DFT results

## molybdenum (Mo) [Im-3m, no. 229], Cl_Mo-O_i pair, 108-site cell, 2.71 Å separation, no common host neighbours, O with 5 Mo neighbours
DFT-r2SCAN results
excess relaxation volume of the pair over the two separated defects combined: -0.1 Å³
greatest distance moved by a host atom: 0.36 angstrom
QTAIM atomic charge q(Cl): -0.78 e
minimum Cl-Mo distance: 2.46 angstrom
displacement of Cl from the ideal lattice site: 0.40 angstrom
QTAIM atomic charge q(O): -1.24 e